Simulation summary

## bare TiN(100) surface, RuO4 adsorbed on a full inhibitor layer of 1-hexyne (bound by BuCCH → C6H9* + ½ H2; 5.6 per nm²), cell footprint 1.78 nm²
transition-state theory on r²SCAN+rVV10 results
remark: not checked against measurements; it binds more strongly between the inhibitors; its electronic state is in doubt; the adsorbed precursor is ionized, so this holds only at about one per cell; with estimated vibrations
Ea(molecular desorption, 250 °C) in the Arrhenius rate law: 0.70 eV
log10 of the prefactor of molecular desorption in s⁻¹ at 250 °C: 15.4
log10[k_des,mol (s⁻¹)] at 150 °C: 7.0
log10[k_des,mol (s⁻¹)] at 250 °C: 8.6
log10[k_des,mol (s⁻¹)] at 350 °C: 9.7

## bare Mo(110), AlCl3 adsorbed on a full inhibitor layer of (dimethylamino)trimethylsilane (bound by SiMe3(NMe2) → SiC5H14N* + ½ H2; 2.0 per nm²), 1.54 nm² cell
transition-state theory on rev-vdW-DF2//r²SCAN+rVV10 results
remark: not checked against measurements; the inhibitors move aside, over an unknown barrier; with estimated vibrations
Ea(molecular desorption, 250 °C) in the Arrhenius rate law: 1.89 eV
log10[k_des,mol (s⁻¹)] at 150 °C: -5.7
log10[k_des,mol (s⁻¹)] at 250 °C: -1.3
log10[k_des,mol (s⁻¹)] at 350 °C: 1.6

## amorphous HfO2 with 6.7 OH per nm², H2O adsorbed on a full inhibitor layer of butyltrihydroxysilane (bound by Si(nBu)(OH)3 + OH* → SiC4H11O3* + H2O; 4.2 per nm²), 1.19 nm² cell
transition-state theory on HSE06-D3(BJ)//r²SCAN+rVV10 results
remark: r2SCAN+rVV10 missed its lab check on layers' densities and losses; one patch of a glass that a learned potential made; the reference surface relaxed to a lower form
Ea(molecular desorption, 250 °C) in the Arrhenius rate law: 0.64 eV
log10[k_des,mol (s⁻¹)] at 150 °C: 8.7
log10[k_des,mol (s⁻¹)] at 250 °C: 10.2
log10[k_des,mol (s⁻¹)] at 350 °C: 11.2
log10[k_des,mol (s⁻¹)] at 450 °C: 11.9

## Si(100)-(2×1), with one OH and one H on each dimer, and every OH on the same side of the row, bis(cyclopentadienyl)ruthenium adsorbed, 1.18 nm² cell
transition-state theory on optB88-vdW//r²SCAN+rVV10 results
remark: not checked against measurements
Ea(molecular desorption, 250 °C) in the Arrhenius rate law: 0.82 eV
log10[k_des,mol (s⁻¹)] at 150 °C: 6.8
log10[k_des,mol (s⁻¹)] at 250 °C: 8.7
log10[k_des,mol (s⁻¹)] at 350 °C: 9.9
log10[k_des,mol (s⁻¹)] at 450 °C: 10.8

## methylated amorphous SiO2 (a model of SiOCH), with 2.8 Si-CH3 and 1.4 OH per nm², bis(N,N'-diisopropylacetamidinato)manganese adsorbed, 1.45 nm² cell
transition-state theory on rev-vdW-DF2//r²SCAN+rVV10 results
remark: not checked against measurements; one patch of a glass that a learned potential made; the slab may have a lower form
Ea(molecular desorption, 250 °C) in the Arrhenius rate law: 0.95 eV
log10[k_des,mol (s⁻¹)] at 150 °C: 8.8
log10[k_des,mol (s⁻¹)] at 250 °C: 11.0
log10[k_des,mol (s⁻¹)] at 350 °C: 12.4

## model native oxide of Mo: a-MoO3, 4.1 OH nm⁻², bis(ethylcyclopentadienyl)ruthenium adsorbed on a full inhibitor layer of (dimethylamino)trimethylsilane (bound by SiMe3(NMe2) + H* → SiC3H9* + C2H7N; 2.7 per nm²), less one molecule per cell,, cell footprint 1.46 nm²
transition-state theory on optB88-vdW//r²SCAN+rVV10 results
remark: not checked against measurements; one patch of a glass that a learned potential made; with estimated vibrations
Ea(molecular desorption, 250 °C) in the Arrhenius rate law: 1.40 eV
log10[k_des,mol (s⁻¹)] at 150 °C: 1.5
log10[k_des,mol (s⁻¹)] at 250 °C: 4.7
log10[k_des,mol (s⁻¹)] at 350 °C: 6.9

## pristine Ru(0001), tricarbonyl(trimethylenemethane)ruthenium adsorbed on a full inhibitor layer of phenylphosphonic acid (bound by PhPO3H2 → PC6H6O3* + ½ H2; 1.9 per nm²), less one molecule per cell,, cell footprint 1.57 nm²
transition-state theory on rev-vdW-DF2//r²SCAN+rVV10 results
remark: not checked against measurements; with estimated vibrations
Ea(molecular desorption, 250 °C) in the Arrhenius rate law: 3.38 eV
log10[k_des,mol (s⁻¹)] at 150 °C: -22.1
log10[k_des,mol (s⁻¹)] at 250 °C: -14.4
log10[k_des,mol (s⁻¹)] at 350 °C: -9.2

## amorphous Ta2O5 with 4.7 OH per nm², carrying the product of O-H* + Mo(NMe2)4 → O-Mo(NMe2)3* + HNMe2 (with further changes of bonds), H2 adsorbed, cell footprint 1.27 nm²
transition-state theory on optB88-vdW//r²SCAN+rVV10 results
remark: not checked against measurements; one patch of a glass that a learned potential made; the precursor's own reaction is doubtful; the slab has a lower form
Ea(molecular desorption, 250 °C) in the Arrhenius rate law: 0.08 eV
log10[k_des,mol (s⁻¹)] at 150 °C: 12.5
log10[k_des,mol (s⁻¹)] at 250 °C: 12.7
log10[k_des,mol (s⁻¹)] at 350 °C: 12.8
log10[k_des,mol (s⁻¹)] at 450 °C: 12.9

## pristine W(110), HfCl4 adsorbed on a full inhibitor layer of imidazole (bound by imidazole → C3H3N2* + ½ H2; 6.1 per nm²), less one molecule per cell,, cell footprint 1.48 nm²
transition-state theory on r²SCAN+rVV10 results
remark: not checked against measurements; the inhibitors move aside, over an unknown barrier; with estimated vibrations
Ea(molecular desorption, 250 °C) in the Arrhenius rate law: 1.40 eV
log10 of the prefactor of molecular desorption in s⁻¹ at 250 °C: 18.3
log10[k_des,mol (s⁻¹)] at 150 °C: 1.6
log10[k_des,mol (s⁻¹)] at 250 °C: 4.8
log10[k_des,mol (s⁻¹)] at 350 °C: 7.0

## pristine Ir(111), MoO2Cl2 adsorbed on a full inhibitor layer of aniline (bound by aniline → aniline*; 1.3 per nm²), cell footprint 1.59 nm²
transition-state theory on r²SCAN+rVV10 results
remark: not checked against measurements; with estimated vibrations
Ea(molecular desorption, 400 °C) in the Arrhenius rate law: 2.78 eV
log10 of the prefactor of molecular desorption in s⁻¹ at 400 °C: 17.9
log10[k_des,mol (s⁻¹)] at 250 °C: -8.9
log10[k_des,mol (s⁻¹)] at 400 °C: -2.9
log10[k_des,mol (s⁻¹)] at 550 °C: 0.9